crystal  system  method  remark  result
LiF(100) facet  ligand transfer F* + Ga(NMe2)3 → NMe2* + GaF(NMe2)2, which hands NMe2 to a top Li atom (originally bonded to 5 F), lateral cell area of 1.18 nm²  r2SCAN+rVV10  not checked against measurements; the product has a lower form  ΔE (separated reactants → separated products) 3.18 eV
fluorinated monoclinic HfO2(-111), with 18.3 F per nm²  reaction Hf* + 4 F* + 2 CH3COOH(g) → Hf vacancy + HfF2(CH3COO)2(g) + 2 HF(g) at a top Hf atom (originally bonded to 6 F; already out on the surface, 6.3 Å from its lattice site), in a rebuilt form of the surface, 1.31 nm² cell  ωB97M-V//r2SCAN+rVV10  r2SCAN+rVV10 missed its lab check on which materials etch; the surface has many rebuilt forms, and lower ones may exist; the surface is metastable, as it has a lower form  overall reaction energy per removed atom 2.59 eV